Computed values

F-terminated amorphous Al2O3 (7.2 F nm⁻²), surface F atom (bonded to Al; 0.3 Å above the adsorbate-free surface's top heavy atom) beside intact adsorbed aniline, adsorbed at an areal density of 0.90/nm² by r2SCAN+rVV10 (remark: one small patch, and a learned potential made the glass; the surface is metastable, as it has a lower form; a bond of the surface opens) -> bond length F-Al 1.67 Å
bare NiAl(110), F atom (bonded to Al of the surface) of reacted CF3 (split into CF2 (on Ni) and F (on Al)), coverage 1.08 per nm² by r2SCAN+rVV10 (remark: other products may be lower) -> bond length F-Al (to the surface) 1.69 Å, height above the adsorbate-free surface's top heavy atom 1.9 Å